Simulation summary

Calculations on tetragonal NbCo2Pt (I4/mmm, #139) with r²SCAN yield a stabilisation energy of spiral magnetic order with respect to the lowest-energy collinear order of 0.0 meV per magnetic atom, a spin-spiral rotation angle per unit length of 0 ° per nm, an angle away from parallel or antiparallel alignment for the spiral's nearest rotating spins of 0.00 ° and a share of the cost of twisting the spins removed by exchange frustration of 15 %. Measurements on BaZnSb2 (I4/mmm) find a density of 6.12 g/cm³ (SrZnBi2 type, single crystal, X-ray density, X-ray diffraction). With r²SCAN, we obtain for BaZnSb2 (I4/mmm) a density of 6.11 g/cm3, a cohesive energy E_c of 2.89 eV atom⁻¹ and a density of states at the Fermi energy of 0.129 per eV per atom. With r²SCAN, we obtain for cubic Mn3PtB (Pm-3m, #221) a formation energy of -0.20 eV atom⁻¹. With r2SCAN+rVV10, we obtain for monoclinic BiCuVO5 (P21/c, #14) (remark: the magnetic order is undecided) a net magnetization of 0.12 μB per atom. Calculations on orthorhombic Ga3S4 (Imm2, #44) with r2SCAN+rVV10 yield a density of 3.22 g/cm3, a decomposition energy (negative if stable) of 76 meV/atom and a cohesive energy E_c of 3.79 eV atom⁻¹. With r²SCAN, we obtain for Ba3B2 (Cmcm) (remark: the magnetic order is undecided) a net magnetization of 0.03 μB per atom. Calculations on triclinic BaFe2O3(OH)2·9H2O (P-1, #2) with r2SCAN+rVV10 yield a shear modulus μ of 11 GPa and an elastic modulus of 29 GPa. With r2SCAN+rVV10, we obtain for orthorhombic SbBSeS3 (Pbca, #61) a density of 3.50 g/cm3, a decomposition energy (negative if stable) of 29 meV/atom and a cohesive energy E_c of 3.83 eV atom⁻¹.